Simulation summary

Compound & Case & Method & Remark & C-Ca distance in the product between the atoms that were meant to bond [Å] \\
\hline
(111) CaF$_2$ surface & ligand transfer F* + Al(CH3)3 → CH3* + AlF(CH3)2, which hands CH3 to a top Ca atom (originally bonded to 7 F), 1.52 nm² surface cell & r2SCAN+rVV10 & the ligand ends on another atom & 4.70 \\